First-principles data

| Crystal | System | Theory | Remark | Result |
|---|---|---|---|---|
| a-SiO2 (4.1 OH/nm²) | full inhibitor layer of benzoic acid (bound by PhCOOH + OH* → C7H5O2* + H2O), supercell area 1.45 nm², surface density 3.4 molecules per nm² | r2SCAN+rVV10 | one patch of a glass that a learned potential made; the slab has a lower form | highest occupied level of the slab relative to vacuum -5.95 eV; lowest unoccupied state of the slab, referenced to vacuum -2.15 eV |
| Si(111), with one H on each top Si atom, after replacing 7.8 H per nm² by I | 1.15 nm² cell | r2SCAN+rVV10 | this method missed its lab check on level shifts | valence band maximum of the slab relative to vacuum -4.70 eV; absolute conduction band edge energy of the slab (vacuum scale) -3.99 eV |